DFT results

## Ti3TaPt2Al6 in Imm2, neutral Ti monovacancy (V_Ti) (next to 10 Al and 2 Ti), relative to the pure elements, supercell of 24 atoms
DFT-HSE06 results
remark: doubtful: it includes the strain energy of another functional's geometry
energy of formation: 2.64 eV